Relaxed structures from a DFT study of Zn on Zr's site at the prismatic ⟨a⟩ edge dislocation in Zr (P63/mmc)

They can include metastable forms and reference structures, such as a clean host or a free molecule. Learned potentials proposed many of the starting structures, and made any amorphous part.

The defect in the dipole's cell (ZnZr647), relaxed in PBEsol with the first 424 atoms held:
648
Lattice="42.8226 0 0 1.4974 33.2304 0 0 0 10.2462" pbc="T T T"
Zr 32.232 1.549 0.002
Zr 25.672 1.623 0.001
Zr 28.947 1.563 0.002
Zr 35.514 1.585 0.002
Zr 22.397 1.718 0.001
Zr 38.797 1.658 0.001
Zr 19.105 1.843 0.001
Zr 27.325 4.314 0.002
Zr 30.59 4.271 0.002
Zr 33.858 4.281 0.002
Zr 37.131 4.336 0.002
Zr 24.057 4.397 0.002
Zr 40.414 4.427 0.001
Zr 20.778 4.509 0.001
Zr 17.471 4.646 0.001
Zr 28.981 7.032 0.002
Zr 32.212 7.011 0.002
Zr 35.45 7.041 0.002
Zr 25.745 7.098 0.002
Zr 38.702 7.116 0.001
Zr 22.488 7.199 0.002
Zr 41.988 7.227 0.001
Zr 19.185 7.325 0.002
Zr 2.51 7.369 0
Zr 5.886 7.537 -0.001
Zr 15.815 7.493 0.002
Zr 9.193 7.571 0
Zr 12.492 7.559 0
Zr 27.467 9.833 0.002
Zr 30.615 9.784 0.002
Zr 33.768 9.786 0.002
Zr 36.917 9.84 0.002
Zr 24.33 9.92 0.002
Zr 40.05 9.937 0.001
Zr 21.213 10.041 0.002
Zr 43.151 10.082 0
Zr 18.153 10.219 0.001
Zr 3.355 10.304 0
Zr 6.324 10.525 0
Zr 15.158 10.459 0
Zr 9.267 10.57 -0.001
Zr 12.204 10.558 0.001
Zr 29.077 12.608 0.002
Zr 32.178 12.577 0.002
Zr 35.278 12.61 0.002
Zr 25.98 12.685 0.002
Zr 38.373 12.695 0.002
Zr 22.896 12.801 0.002
Zr 41.447 12.831 0.001
Zr 1.659 13.036 0
Zr 19.847 12.976 0.001
Zr 4.687 13.236 0
Zr 16.818 13.181 0.001
Zr 7.727 13.33 0
Zr 10.751 13.344 0
Zr 13.777 13.309 0.001
Zr 30.638 15.406 0.002
Zr 33.693 15.406 0.002
Zr 27.572 15.465 0.002
Zr 36.757 15.468 0.002
Zr 24.507 15.57 0.001
Zr 39.818 15.588 0.002
Zr 21.46 15.733 0.001
Zr 42.86 15.772 0.001
Zr 18.414 15.911 0.001
Zr 3.085 15.954 0
Zr 15.351 16.044 0
Zr 32.156 18.249 0.002
Zr 26.093 18.335 0.001
Zr 29.136 18.255 0.001
Zr 35.175 18.259 0.002
Zr 38.214 18.342 0.002
Zr 23.054 18.491 0.001
Zr 41.251 18.511 0.001
Zr 19.999 18.65 0.001
Zr 27.659 21.09 0.001
Zr 30.646 21.107 0.002
Zr 33.649 21.113 0.002
Zr 36.638 21.099 0.002
Zr 24.653 21.218 0.001
Zr 39.639 21.227 0.002
Zr 21.606 21.376 0
Zr 26.25 23.966 0.001
Zr 29.192 23.987 0.002
Zr 32.144 23.988 0.002
Zr 35.098 23.994 0.003
Zr 38.037 23.979 0.003
Zr 23.232 24.093 0
Zr 25.383 26.79 0
Zr 28.746 26.793 0
Zr 32.094 26.797 0.001
Zr 35.438 26.797 0.002
Zr 38.808 26.79 0.002
Zr 22.065 26.892 0
Zr 27.112 29.431 0.001
Zr 30.425 29.421 0.002
Zr 33.754 29.421 0.002
Zr 37.078 29.42 0.001
Zr 23.828 29.511 0.001
Zr 28.782 32.109 0.001
Zr 32.086 32.084 0.002
Zr 35.396 32.091 0.002
Zr 38.689 32.14 0.002
Zr 25.501 32.178 0.001
Zr 22.217 32.285 0.001
Zr 27.29 0.741 2.563
Zr 30.582 0.717 2.563
Zr 33.878 0.727 2.563
Zr 24.01 0.812 2.562
Zr 37.167 0.782 2.563
Zr 20.722 0.927 2.562
Zr 28.945 3.427 2.563
Zr 32.221 3.416 2.563
Zr 35.497 3.45 2.563
Zr 25.674 3.481 2.563
Zr 38.778 3.525 2.563
Zr 22.4 3.577 2.563
Zr 42.074 3.641 2.563
Zr 19.111 3.702 2.562
Zr 15.829 3.793 2.562
Zr 30.59 6.118 2.563
Zr 33.822 6.127 2.563
Zr 24.126 6.227 2.563
Zr 27.36 6.154 2.563
Zr 37.06 6.177 2.563
Zr 20.871 6.325 2.563
Zr 40.314 6.259 2.563
Zr 0.78 6.364 2.562
Zr 4.149 6.444 2.561
Zr 10.855 6.436 2.562
Zr 14.204 6.439 2.563
Zr 17.565 6.43 2.563
Zr 32.183 8.837 2.564
Zr 25.886 8.916 2.563
Zr 29.029 8.854 2.564
Zr 35.339 8.866 2.564
Zr 38.481 8.937 2.563
Zr 22.765 9.011 2.563
Zr 41.598 9.038 2.562
Zr 19.672 9.122 2.563
Zr 1.852 9.156 2.561
Zr 7.788 9.242 2.561
Zr 10.742 9.245 2.56
Zr 13.693 9.245 2.559
Zr 4.849 9.253 2.56
Zr 16.643 9.253 2.563
Zr 27.494 11.63 2.563
Zr 30.61 11.58 2.564
Zr 33.733 11.583 2.563
Zr 36.851 11.641 2.563
Zr 24.39 11.719 2.563
Zr 39.957 11.738 2.563
Zr 21.299 11.835 2.563
Zr 43.042 11.869 2.562
Zr 3.256 12.031 2.561
Zr 18.245 11.991 2.562
Zr 6.252 12.135 2.561
Zr 9.245 12.12 2.561
Zr 12.247 12.128 2.562
Zr 15.234 12.129 2.562
Zr 32.161 14.324 2.564
Zr 25.983 14.445 2.563
Zr 29.068 14.361 2.563
Zr 35.254 14.362 2.564
Zr 38.341 14.453 2.564
Zr 22.905 14.56 2.562
Zr 41.419 14.58 2.563
Zr 19.847 14.716 2.562
Zr 1.649 14.751 2.562
Zr 4.686 14.91 2.562
Zr 16.806 14.877 2.562
Zr 13.764 14.97 2.562
Zr 30.622 17.101 2.563
Zr 33.682 17.101 2.564
Zr 27.554 17.172 2.563
Zr 36.75 17.173 2.564
Zr 24.488 17.296 2.563
Zr 39.817 17.304 2.563
Zr 21.44 17.472 2.562
Zr 42.862 17.494 2.562
Zr 18.396 17.64 2.562
Zr 29.122 19.912 2.563
Zr 32.146 19.887 2.563
Zr 35.17 19.91 2.563
Zr 26.08 20.024 2.562
Zr 38.212 20.021 2.564
Zr 23.052 20.226 2.562
Zr 41.238 20.234 2.563
Zr 20.008 20.408 2.561
Zr 27.732 22.744 2.562
Zr 30.681 22.669 2.563
Zr 33.617 22.665 2.564
Zr 36.563 22.726 2.563
Zr 24.744 22.982 2.562
Zr 39.538 22.972 2.564
Zr 21.695 23.168 2.561
Zr 27.134 25.717 2.561
Zr 30.45 25.669 2.563
Zr 33.748 25.666 2.564
Zr 37.06 25.709 2.564
Zr 23.76 25.888 2.561
Zr 28.781 28.512 2.563
Zr 32.09 28.497 2.563
Zr 35.4 28.51 2.563
Zr 25.473 28.568 2.562
Zr 38.716 28.563 2.563
Zr 22.161 28.705 2.562
Zr 30.427 31.237 2.563
Zr 33.737 31.235 2.563
Zr 27.125 31.271 2.563
Zr 37.046 31.26 2.563
Zr 23.836 31.37 2.562
Zr 32.232 1.549 5.125
Zr 25.672 1.623 5.125
Zr 28.947 1.563 5.125
Zr 35.515 1.585 5.125
Zr 22.397 1.718 5.124
Zr 38.797 1.658 5.125
Zr 19.105 1.843 5.124
Zr 27.325 4.314 5.125
Zr 30.59 4.271 5.125
Zr 33.857 4.28 5.125
Zr 37.131 4.336 5.125
Zr 24.057 4.397 5.125
Zr 40.414 4.427 5.124
Zr 20.778 4.509 5.124
Zr 17.471 4.646 5.124
Zr 28.981 7.032 5.125
Zr 32.212 7.011 5.125
Zr 35.45 7.041 5.125
Zr 25.745 7.098 5.125
Zr 38.702 7.116 5.125
Zr 22.489 7.199 5.125
Zr 41.988 7.227 5.124
Zr 19.185 7.325 5.125
Zr 2.51 7.369 5.123
Zr 5.886 7.537 5.122
Zr 15.815 7.493 5.125
Zr 9.193 7.571 5.123
Zr 12.492 7.559 5.123
Zr 27.467 9.833 5.125
Zr 30.615 9.784 5.125
Zr 33.768 9.786 5.125
Zr 36.917 9.84 5.125
Zr 24.33 9.92 5.125
Zr 40.05 9.937 5.124
Zr 21.213 10.041 5.125
Zr 43.151 10.082 5.123
Zr 18.153 10.219 5.124
Zr 3.355 10.304 5.123
Zr 6.324 10.525 5.123
Zr 15.158 10.459 5.123
Zr 9.267 10.57 5.123
Zr 12.204 10.558 5.124
Zr 29.077 12.608 5.125
Zr 32.178 12.577 5.125
Zr 35.278 12.609 5.125
Zr 25.98 12.685 5.125
Zr 38.373 12.694 5.125
Zr 22.896 12.801 5.125
Zr 41.447 12.831 5.124
Zr 1.659 13.036 5.123
Zr 19.847 12.975 5.125
Zr 4.687 13.236 5.123
Zr 16.818 13.181 5.124
Zr 7.727 13.33 5.123
Zr 10.75 13.344 5.123
Zr 13.776 13.309 5.124
Zr 30.638 15.406 5.125
Zr 33.693 15.406 5.125
Zr 27.572 15.465 5.125
Zr 36.757 15.468 5.125
Zr 24.507 15.57 5.124
Zr 39.818 15.588 5.125
Zr 21.46 15.733 5.124
Zr 42.86 15.772 5.124
Zr 18.414 15.911 5.124
Zr 3.085 15.954 5.123
Zr 15.351 16.044 5.124
Zr 32.156 18.248 5.125
Zr 26.093 18.335 5.124
Zr 29.136 18.255 5.125
Zr 35.175 18.259 5.125
Zr 38.214 18.342 5.125
Zr 23.054 18.491 5.124
Zr 41.251 18.511 5.124
Zr 19.999 18.65 5.124
Zr 27.658 21.09 5.124
Zr 30.646 21.107 5.125
Zr 33.649 21.112 5.125
Zr 36.638 21.099 5.125
Zr 24.653 21.218 5.124
Zr 39.639 21.227 5.125
Zr 21.606 21.376 5.123
Zr 26.25 23.966 5.124
Zr 29.192 23.987 5.125
Zr 32.144 23.988 5.126
Zr 35.098 23.993 5.126
Zr 38.036 23.979 5.126
Zr 23.232 24.093 5.123
Zr 25.383 26.79 5.123
Zr 28.746 26.793 5.123
Zr 32.094 26.797 5.125
Zr 35.438 26.797 5.125
Zr 38.808 26.79 5.125
Zr 22.065 26.892 5.123
Zr 27.111 29.431 5.124
Zr 30.425 29.421 5.125
Zr 33.754 29.421 5.125
Zr 37.078 29.42 5.124
Zr 23.828 29.511 5.124
Zr 28.782 32.109 5.125
Zr 32.086 32.084 5.125
Zr 35.396 32.091 5.125
Zr 38.689 32.14 5.125
Zr 25.501 32.178 5.124
Zr 22.217 32.285 5.124
Zr 27.29 0.741 7.686
Zr 30.582 0.717 7.686
Zr 33.878 0.727 7.686
Zr 24.01 0.812 7.685
Zr 37.167 0.782 7.686
Zr 20.722 0.927 7.685
Zr 28.945 3.427 7.686
Zr 32.221 3.416 7.686
Zr 35.497 3.45 7.686
Zr 25.674 3.481 7.686
Zr 38.778 3.526 7.686
Zr 22.4 3.577 7.686
Zr 42.074 3.641 7.686
Zr 19.111 3.702 7.685
Zr 15.829 3.793 7.685
Zr 30.59 6.118 7.686
Zr 33.822 6.127 7.686
Zr 24.126 6.227 7.686
Zr 27.36 6.154 7.686
Zr 37.06 6.177 7.686
Zr 20.871 6.325 7.686
Zr 40.314 6.259 7.686
Zr 0.78 6.364 7.685
Zr 4.149 6.444 7.684
Zr 10.855 6.436 7.685
Zr 14.203 6.439 7.686
Zr 17.565 6.43 7.686
Zr 32.183 8.837 7.687
Zr 25.886 8.916 7.686
Zr 29.029 8.854 7.687
Zr 35.339 8.866 7.687
Zr 38.481 8.937 7.686
Zr 22.765 9.011 7.686
Zr 41.598 9.038 7.685
Zr 19.672 9.122 7.686
Zr 1.852 9.156 7.684
Zr 7.788 9.242 7.684
Zr 10.742 9.245 7.683
Zr 13.693 9.245 7.682
Zr 4.849 9.253 7.683
Zr 16.643 9.253 7.686
Zr 27.495 11.63 7.686
Zr 30.61 11.58 7.687
Zr 33.733 11.583 7.687
Zr 36.851 11.641 7.686
Zr 24.39 11.719 7.686
Zr 39.957 11.738 7.686
Zr 21.299 11.835 7.686
Zr 43.042 11.869 7.685
Zr 3.256 12.031 7.684
Zr 18.245 11.991 7.685
Zr 6.252 12.135 7.684
Zr 9.245 12.12 7.684
Zr 12.247 12.129 7.685
Zr 15.234 12.129 7.685
Zr 32.161 14.324 7.687
Zr 25.983 14.445 7.686
Zr 29.068 14.36 7.687
Zr 35.254 14.362 7.687
Zr 38.341 14.453 7.687
Zr 22.905 14.56 7.686
Zr 41.419 14.58 7.686
Zr 19.847 14.716 7.685
Zr 1.649 14.751 7.685
Zr 4.686 14.91 7.685
Zr 16.806 14.877 7.685
Zr 13.764 14.969 7.685
Zr 30.622 17.101 7.686
Zr 33.682 17.101 7.687
Zr 27.554 17.172 7.686
Zr 36.75 17.173 7.687
Zr 24.488 17.296 7.686
Zr 39.817 17.304 7.686
Zr 21.44 17.472 7.685
Zr 42.862 17.494 7.685
Zr 18.396 17.64 7.685
Zr 29.122 19.912 7.686
Zr 32.146 19.887 7.686
Zr 35.17 19.909 7.687
Zr 26.08 20.024 7.685
Zr 38.212 20.021 7.687
Zr 23.052 20.226 7.685
Zr 41.238 20.234 7.686
Zr 20.008 20.408 7.684
Zr 27.732 22.744 7.686
Zr 30.681 22.669 7.686
Zr 33.617 22.665 7.686
Zr 36.563 22.726 7.686
Zr 24.745 22.982 7.685
Zr 39.538 22.973 7.687
Zr 21.695 23.168 7.684
Zr 27.134 25.717 7.684
Zr 30.45 25.669 7.686
Zr 33.748 25.666 7.687
Zr 37.06 25.709 7.687
Zr 23.76 25.888 7.684
Zr 28.781 28.512 7.686
Zr 32.09 28.497 7.686
Zr 35.4 28.51 7.686
Zr 25.473 28.568 7.685
Zr 38.716 28.563 7.686
Zr 22.161 28.705 7.685
Zr 30.427 31.237 7.686
Zr 33.737 31.235 7.686
Zr 27.125 31.271 7.686
Zr 37.046 31.26 7.686
Zr 23.836 31.37 7.685
Zr 42.099 1.768 0.001
Zr 2.605 1.893 0.001
Zr 5.904 1.977 0.001
Zr 9.201 1.996 0
Zr 12.505 1.98 0
Zr 15.812 1.95 0.001
Zr 0.899 4.546 0.001
Zr 4.234 4.68 0
Zr 7.544 4.728 0
Zr 10.85 4.733 0
Zr 14.157 4.709 0.001
Zr 6.152 16.075 0.001
Zr 9.221 16.132 0
Zr 12.283 16.124 0
Zr 1.487 18.681 0
Zr 4.571 18.808 0
Zr 16.922 18.774 0.001
Zr 7.654 18.875 0
Zr 10.748 18.901 0
Zr 13.833 18.871 0
Zr 42.685 21.389 0.001
Zr 2.954 21.518 0.001
Zr 18.52 21.496 0
Zr 6.073 21.625 0
Zr 9.181 21.643 0.001
Zr 15.415 21.595 0
Zr 12.292 21.666 0
Zr 41.05 24.099 0.002
Zr 1.317 24.211 0.001
Zr 20.143 24.204 0
Zr 4.441 24.312 0.001
Zr 17.025 24.301 0
Zr 7.582 24.402 0.001
Zr 10.733 24.424 0.001
Zr 13.884 24.374 0
Zr 42.176 26.887 0.002
Zr 2.646 26.988 0.001
Zr 18.796 26.992 0
Zr 5.909 27.053 0.001
Zr 9.114 27.108 0
Zr 12.311 27.095 0.001
Zr 15.551 27.068 0.001
Zr 40.378 29.476 0.001
Zr 20.538 29.636 0.001
Zr 43.691 29.614 0.001
Zr 4.16 29.724 0.001
Zr 17.266 29.739 0.001
Zr 7.475 29.774 0
Zr 10.687 29.8 0.001
Zr 13.998 29.801 0
Zr 41.981 32.233 0.002
Zr 2.477 32.369 0.001
Zr 5.79 32.443 0.001
Zr 18.932 32.406 0.001
Zr 9.066 32.505 0
Zr 12.342 32.491 0
Zr 15.651 32.486 0.001
Zr 9.151 23.422 2.549
Zr 5.801 28.917 2.546
Zr 12.358 28.966 2.546
Zr 40.464 0.886 2.563
Zr 0.959 1.02 2.563
Zr 17.438 1.041 2.562
Zr 4.263 1.089 2.562
Zr 7.548 1.125 2.565
Zr 10.846 1.129 2.561
Zr 14.158 1.117 2.563
Zr 2.571 3.764 2.562
Zr 5.871 3.804 2.563
Zr 9.19 3.801 2.563
Zr 12.513 3.803 2.562
Zr 7.513 6.433 2.562
Zr 7.721 14.976 2.563
Zr 10.741 14.982 2.562
Zr 3.086 17.675 2.562
Zr 6.145 17.775 2.562
Zr 9.209 17.821 2.561
Zr 12.267 17.818 2.562
Zr 15.331 17.76 2.562
Zr 1.463 20.439 2.564
Zr 16.923 20.539 2.563
Zr 4.542 20.571 2.561
Zr 7.631 20.614 2.558
Zr 10.734 20.637 2.557
Zr 13.826 20.63 2.561
Zr 42.583 23.185 2.564
Zr 2.877 23.326 2.565
Zr 18.578 23.298 2.562
Zr 6.021 23.426 2.572
Zr 15.437 23.397 2.564
Zr 12.283 23.464 2.571
Zr 40.452 25.893 2.563
Zr 20.444 26.015 2.561
Zr 43.794 26.025 2.561
Zr 4.264 26.143 2.568
Zr 17.175 26.119 2.56
Zr 7.534 26.221 2.603
Zr 10.669 26.243 2.607
Zr 13.924 26.204 2.569
Zr 42.05 28.705 2.563
Zr 2.516 28.826 2.558
Zr 18.882 28.819 2.562
Zr 9.08 28.906 2.598
Zr 15.625 28.909 2.558
Zr 40.348 31.346 2.563
Zr 20.543 31.496 2.562
Zr 43.664 31.488 2.561
Zr 4.134 31.595 2.558
Zr 7.435 31.627 2.568
Zr 17.271 31.599 2.561
Zr 10.698 31.652 2.57
Zr 14.002 31.667 2.558
Zr 42.1 1.767 5.124
Zr 2.606 1.889 5.124
Zr 15.811 1.948 5.124
Zr 5.904 1.962 5.124
Zr 9.201 1.98 5.123
Zr 12.502 1.976 5.123
Zr 0.899 4.545 5.124
Zr 4.234 4.676 5.123
Zr 7.544 4.722 5.123
Zr 10.849 4.73 5.123
Zr 14.156 4.707 5.124
Zr 6.153 16.08 5.123
Zr 9.221 16.137 5.123
Zr 12.283 16.128 5.123
Zr 1.489 18.684 5.123
Zr 4.573 18.813 5.123
Zr 16.92 18.776 5.124
Zr 7.658 18.884 5.123
Zr 10.744 18.91 5.123
Zr 13.831 18.876 5.123
Zr 42.689 21.393 5.125
Zr 2.967 21.53 5.124
Zr 18.515 21.5 5.123
Zr 6.085 21.624 5.123
Zr 15.403 21.603 5.123
Zr 9.181 21.664 5.124
Zr 12.28 21.665 5.123
Zr 41.051 24.1 5.125
Zr 1.324 24.219 5.124
Zr 20.141 24.206 5.123
Zr 4.46 24.334 5.124
Zr 17.016 24.308 5.123
Zr 7.644 24.429 5.125
Zr 10.669 24.447 5.124
Zr 13.859 24.39 5.124
Zr 42.176 26.886 5.125
Zr 2.635 26.996 5.124
Zr 18.795 26.991 5.123
Zr 5.939 27.099 5.123
Zn 9.098 27.131 5.125
Zr 12.273 27.141 5.124
Zr 15.558 27.075 5.123
Zr 40.38 29.475 5.124
Zr 20.536 29.636 5.124
Zr 43.693 29.616 5.124
Zr 4.17 29.713 5.124
Zr 7.45 29.718 5.123
Zr 10.709 29.738 5.124
Zr 17.262 29.741 5.124
Zr 13.986 29.789 5.124
Zr 41.984 32.233 5.125
Zr 2.479 32.361 5.124
Zr 5.782 32.434 5.123
Zr 18.929 32.405 5.124
Zr 9.063 32.471 5.123
Zr 12.35 32.483 5.123
Zr 15.647 32.477 5.124
Zr 7.533 26.222 7.644
Zr 10.668 26.244 7.637
Zr 9.081 28.906 7.648
Zr 40.464 0.886 7.686
Zr 0.959 1.02 7.685
Zr 17.438 1.041 7.685
Zr 4.263 1.089 7.686
Zr 7.548 1.125 7.682
Zr 10.846 1.129 7.686
Zr 14.158 1.117 7.684
Zr 2.571 3.764 7.685
Zr 5.871 3.804 7.684
Zr 9.19 3.801 7.683
Zr 12.513 3.803 7.685
Zr 7.513 6.433 7.683
Zr 7.721 14.976 7.684
Zr 10.741 14.983 7.684
Zr 3.086 17.675 7.684
Zr 6.145 17.775 7.685
Zr 9.209 17.822 7.685
Zr 12.267 17.817 7.685
Zr 15.331 17.76 7.684
Zr 1.463 20.439 7.684
Zr 16.923 20.539 7.683
Zr 4.542 20.571 7.686
Zr 7.631 20.614 7.689
Zr 10.735 20.637 7.689
Zr 13.826 20.63 7.686
Zr 42.583 23.186 7.685
Zr 2.877 23.327 7.683
Zr 18.579 23.298 7.683
Zr 6.02 23.426 7.675
Zr 9.151 23.422 7.7
Zr 15.437 23.397 7.682
Zr 12.283 23.464 7.676
Zr 40.452 25.893 7.687
Zr 20.444 26.015 7.684
Zr 43.794 26.025 7.688
Zr 4.265 26.143 7.679
Zr 17.176 26.119 7.686
Zr 13.924 26.204 7.678
Zr 42.051 28.705 7.686
Zr 2.516 28.826 7.69
Zr 18.882 28.819 7.685
Zr 5.8 28.917 7.7
Zr 15.625 28.909 7.688
Zr 12.358 28.966 7.701
Zr 40.348 31.346 7.686
Zr 20.543 31.496 7.685
Zr 43.664 31.488 7.687
Zr 4.134 31.595 7.689
Zr 7.435 31.627 7.678
Zr 17.271 31.599 7.687
Zr 10.698 31.652 7.677
Zr 14.003 31.668 7.689

The defect in the perfect supercell (ZnZr255), relaxed in PBEsol with the first 38 atoms held:
256
Lattice="25.4644 0 0 12.7322 22.0528 0 0 0 10.2462" pbc="T T T"
Zr 12.732 1.838 0
Zr 12.732 7.351 0
Zr 11.141 10.108 0
Zr 14.324 10.108 0
Zr 19.098 12.864 0
Zr 31.83 12.864 0
Zr 23.873 15.621 0
Zr 27.056 15.621 0
Zr 25.464 18.377 0
Zr 12.732 3.676 2.562
Zr 12.732 9.189 2.562
Zr 7.958 11.945 2.562
Zr 17.507 11.945 2.562
Zr 22.281 14.702 2.562
Zr 25.464 14.702 2.562
Zr 28.648 14.702 2.562
Zr 23.873 17.459 2.562
Zr 27.056 17.459 2.562
Zr 25.464 20.215 2.562
Zr 12.732 1.838 5.123
Zr 12.732 7.351 5.123
Zr 11.141 10.108 5.123
Zr 14.324 10.108 5.123
Zr 19.098 12.864 5.123
Zr 31.83 12.864 5.123
Zr 23.873 15.621 5.123
Zr 27.056 15.621 5.123
Zr 25.464 18.377 5.123
Zr 12.732 3.676 7.685
Zr 12.732 9.189 7.685
Zr 7.958 11.945 7.685
Zr 17.507 11.945 7.685
Zr 22.281 14.702 7.685
Zr 25.464 14.702 7.685
Zr 28.648 14.702 7.685
Zr 23.873 17.459 7.685
Zr 27.056 17.459 7.685
Zr 25.464 20.215 7.685
Zr 9.536 1.838 0
Zr 15.929 1.839 0
Zr 19.12 1.847 0
Zn 25.464 1.837 -0.001
Zr 3.112 1.87 0
Zr 23.88 4.516 0.001
Zr 27.048 4.516 0.003
Zr 4.764 4.588 0
Zr 7.952 4.597 0
Zr 11.139 4.593 0
Zr 14.326 4.593 0
Zr 17.514 4.598 0
Zr 20.701 4.589 0
Zr 6.365 7.346 0
Zr 19.1 7.346 0
Zr 22.287 7.327 0.001
Zr 25.464 7.314 0.001
Zr 28.642 7.328 0
Zr 9.548 7.35 0
Zr 15.917 7.351 0
Zr 7.955 10.107 0
Zr 17.51 10.107 0.001
Zr 20.697 10.096 0
Zr 23.876 10.094 0.001
Zr 27.054 10.094 0
Zr 30.232 10.096 0.001
Zr 9.55 12.867 0
Zr 12.733 12.866 0
Zr 15.917 12.867 0
Zr 22.283 12.861 0
Zr 25.465 12.861 0.001
Zr 28.647 12.861 0
Zr 11.147 15.625 0
Zr 14.321 15.625 -0.001
Zr 17.501 15.633 -0.001
Zr 20.687 15.624 0
Zr 30.244 15.625 0
Zr 33.43 15.632 0
Zr 15.898 18.394 -0.001
Zr 19.088 18.387 0
Zr 22.278 18.379 0
Zr 28.652 18.38 0
Zr 31.843 18.388 0
Zr 35.033 18.393 0
Zr 20.677 21.139 -0.001
Zr 23.87 21.135 0
Zr 27.061 21.136 0
Zr 30.254 21.14 0
Zr 17.476 21.152 -0.001
Zr 1.542 0.944 2.513
Zr 23.918 0.946 2.515
Zr 25.46 3.622 2.517
Zr 4.745 0.927 2.554
Zr 7.943 0.918 2.562
Zr 11.135 0.919 2.562
Zr 14.327 0.919 2.561
Zr 17.519 0.918 2.563
Zr 20.716 0.928 2.552
Zr 3.197 3.684 2.581
Zr 6.377 3.679 2.564
Zr 9.55 3.676 2.562
Zr 15.913 3.676 2.561
Zr 19.086 3.68 2.566
Zr 22.263 3.687 2.579
Zr 4.783 6.44 2.564
Zr 7.961 6.434 2.563
Zr 11.14 6.432 2.561
Zr 14.322 6.432 2.561
Zr 17.501 6.435 2.563
Zr 20.678 6.44 2.565
Zr 23.876 6.405 2.555
Zr 27.048 6.403 2.556
Zr 6.367 9.19 2.562
Zr 9.549 9.189 2.561
Zr 15.914 9.189 2.561
Zr 19.096 9.19 2.561
Zr 22.287 9.177 2.563
Zr 25.463 9.174 2.559
Zr 28.639 9.177 2.563
Zr 11.14 11.945 2.561
Zr 14.324 11.944 2.561
Zr 20.691 11.941 2.561
Zr 23.873 11.938 2.561
Zr 27.053 11.939 2.56
Zr 30.236 11.94 2.562
Zr 9.549 14.7 2.56
Zr 12.732 14.696 2.563
Zr 15.916 14.699 2.561
Zr 19.095 14.705 2.561
Zr 31.833 14.705 2.561
Zr 11.138 17.446 2.565
Zr 14.325 17.445 2.564
Zr 17.499 17.469 2.562
Zr 20.683 17.463 2.561
Zr 30.244 17.463 2.561
Zr 33.428 17.47 2.562
Zr 12.732 20.194 2.578
Zr 15.893 20.233 2.553
Zr 19.084 20.222 2.558
Zr 22.274 20.216 2.56
Zr 28.654 20.217 2.561
Zr 31.843 20.222 2.559
Zr 35.035 20.234 2.552
Zr 3.156 1.823 5.123
Zr 6.344 1.837 5.122
Zr 9.539 1.838 5.123
Zr 15.925 1.838 5.123
Zr 19.12 1.837 5.123
Zr 22.308 1.824 5.121
Zr 25.464 1.838 5.123
Zr 4.78 4.598 5.122
Zr 7.96 4.594 5.123
Zr 11.141 4.593 5.124
Zr 14.324 4.593 5.123
Zr 17.505 4.595 5.124
Zr 20.685 4.598 5.124
Zr 23.9 4.579 5.124
Zr 27.029 4.578 5.126
Zr 22.293 7.333 5.124
Zr 25.465 7.347 5.124
Zr 28.636 7.332 5.123
Zr 6.367 7.354 5.123
Zr 9.551 7.352 5.123
Zr 15.914 7.353 5.123
Zr 19.098 7.354 5.123
Zr 7.957 10.109 5.124
Zr 17.509 10.109 5.123
Zr 20.695 10.1 5.124
Zr 23.876 10.106 5.124
Zr 27.053 10.106 5.123
Zr 30.234 10.099 5.124
Zr 9.548 12.866 5.123
Zr 12.733 12.863 5.123
Zr 15.918 12.865 5.123
Zr 22.282 12.863 5.123
Zr 25.465 12.865 5.124
Zr 28.647 12.863 5.123
Zr 11.14 15.619 5.123
Zr 14.327 15.619 5.122
Zr 17.503 15.63 5.123
Zr 20.689 15.622 5.123
Zr 30.241 15.624 5.123
Zr 33.428 15.63 5.123
Zr 12.733 18.371 5.122
Zr 15.906 18.397 5.122
Zr 19.098 18.381 5.123
Zr 22.282 18.377 5.123
Zr 28.648 18.378 5.123
Zr 31.832 18.382 5.123
Zr 35.024 18.397 5.123
Zr 17.503 21.137 5.122
Zr 20.687 21.133 5.123
Zr 23.871 21.134 5.123
Zr 27.059 21.134 5.123
Zr 30.244 21.133 5.123
Zr 33.428 21.138 5.122
Zr 14.323 21.166 5.121
Zr 36.607 21.165 5.122
Zr 1.544 0.946 7.728
Zr 4.745 0.927 7.691
Zr 7.942 0.918 7.683
Zr 11.135 0.919 7.685
Zr 14.327 0.919 7.685
Zr 17.518 0.919 7.684
Zr 20.715 0.928 7.692
Zr 23.918 0.945 7.73
Zr 25.464 3.621 7.731
Zr 3.2 3.685 7.668
Zr 6.377 3.679 7.68
Zr 9.55 3.676 7.686
Zr 15.913 3.676 7.685
Zr 19.085 3.68 7.682
Zr 22.264 3.685 7.666
Zr 4.783 6.44 7.681
Zr 7.961 6.434 7.683
Zr 11.14 6.432 7.685
Zr 14.322 6.432 7.685
Zr 17.501 6.435 7.683
Zr 20.679 6.44 7.682
Zr 23.878 6.403 7.693
Zr 27.049 6.403 7.694
Zr 6.367 9.189 7.686
Zr 9.549 9.188 7.685
Zr 15.914 9.189 7.685
Zr 19.096 9.19 7.686
Zr 22.287 9.176 7.684
Zr 25.463 9.174 7.688
Zr 28.639 9.176 7.684
Zr 11.14 11.944 7.685
Zr 14.324 11.944 7.685
Zr 20.691 11.941 7.685
Zr 23.873 11.938 7.686
Zr 27.053 11.938 7.686
Zr 30.236 11.94 7.685
Zr 9.549 14.7 7.685
Zr 12.732 14.696 7.683
Zr 15.916 14.7 7.685
Zr 19.095 14.705 7.685
Zr 31.833 14.705 7.684
Zr 11.138 17.445 7.681
Zr 14.325 17.445 7.68
Zr 17.499 17.47 7.683
Zr 20.684 17.462 7.686
Zr 30.244 17.463 7.686
Zr 33.428 17.469 7.684
Zr 12.731 20.195 7.665
Zr 15.892 20.234 7.691
Zr 19.084 20.222 7.687
Zr 22.274 20.217 7.686
Zr 28.654 20.217 7.686
Zr 31.843 20.222 7.687
Zr 35.034 20.233 7.692
Zr 6.344 1.845 10.245
Zr 22.353 1.872 10.244
Zr 12.734 18.391 10.245
Zr 14.261 21.18 10.244
Zr 33.454 21.153 10.245
Zr 36.671 21.18 10.245
